DFT results

- Mn2CoSi (F-43m, no. 216): PBEsol (remark: doubtful: a reported test of magnetic order or of stability may not show what is said of it) magnetic moment 0.7 μB/atom
- CrRh2Te4 (C2/m, no. 12), -1% biaxial strain in the (100) plane: BEEF-vdW magnetic moment 0.4 μB/atom
- Ba2LaCoO6 (Fm-3m), +1% biaxial strain in the (001) plane: r2SCAN magnetic moment 0.2 μB/atom
- Co6SiSb (P4/mmm), -1.5% uniaxial strain along [001]: PBEsol magnetic moment 0.2 μB/atom
- CoAg6Al (P4/mmm): WC magnetic moment 0.0 μB/atom
- CrSi (chromium monosilicide) (Pm-3m, no. 221): OFR2 magnetic moment 0.9 μB/atom
- URuSb2 (P4/nmm, no. 129): HSE06 magnetic moment 0.5 μB/atom
- NaTbO2 (I4_1/amd, no. 141): HSE06 magnetic moment 1.5 μB/atom
- Ca2Co3Ag (R-3m, no. 166): HSEsol magnetic moment 0.8 μB/atom
- AgMn2GaTe4 (I-42m): r2SCAN (remark: not the ground state) magnetic moment 1.2 μB/atom
- Mn4CoAl5 (P4/mmm), +1% biaxial strain in the (001) plane: PBEsol magnetic moment 0.9 μB/atom
- MnFe2PtNi2 (C2/m, no. 12): PBEsol+SOC magnetic moment 1.6 μB/atom
- Ti2CrIr2NiGa2 (P-4m2, no. 115): r2SCAN (remark: doubtful) magnetic moment 0.1 μB/atom
- Ag3Mn3VS8 (R-3m, no. 166), +0.75% biaxial strain in the (0001) plane: r2SCAN magnetic moment 0.9 μB/atom
- HfFe4Al (F-43m, no. 216), spins tetrahedral: vdW-DF2 magnetic moment 0.0 μB/atom
- AgCu2MnSe4 (Aem2, no. 39): HSE06 magnetic moment 0.3 μB/atom
- Fe6In2SnSb (P-6m2, no. 187), spins alternating (11-20) planes: PBEsol magnetic moment 0.0 μB/atom
- Mn2RuAuSb2 (P-4m2, no. 115), +2% uniaxial strain along [110]: PBEsol+SOC magnetic moment 1.2 μB/atom
- SrMnSeO6 (P312, no. 149): r2SCAN magnetic moment 0.3 μB/atom
- V9W4 (R-3m, no. 166): r2SCAN magnetic moment 0.1 μB/atom
- Fe2CoPd3 (P2/m, no. 10): WC magnetic moment 1.5 μB/atom
- Co2Ga2Se5 (P-3m1, no. 164), at 4.5 GPa: optB88-vdW magnetic moment 0.2 μB/atom
- TiMnCrO6 (P312, no. 149): SCAN (remark: not the ground state) magnetic moment 0.6 μB/atom
- MnNi6Zn (P4/mmm, no. 123): r2SCAN magnetic moment 0.8 μB/atom
- VMo2TaSe8 (P3m1), -0.75% uniaxial strain along [11-20]: r2SCAN+rVV10 magnetic moment 0.1 μB/atom
- Ba2Cu2MnO2Se2 (I4/mmm, no. 139): AM05 magnetic moment 0.5 μB/atom
- Rb3MnO4 (I-42m, no. 121): DD-r2SCANH magnetic moment 0.2 μB/atom
- HfMo2TiO8 (P2/m, no. 10): PBEsol magnetic moment 0.3 μB/atom
- NbMn2Te6 (C2/m, no. 12): PBEsol+SOC magnetic moment 0.5 μB/atom
- RbCoO6Br (P312, no. 149), on the lattice of RbCoO6I: TM magnetic moment 0.1 μB/atom
- MgCoIrSn (F-43m), -3% biaxial strain in the (110) plane: PBEsol magnetic moment 0.1 μB/atom
- InNiGaF6 (P312, no. 149): rMS-RPBEl magnetic moment 0.2 μB/atom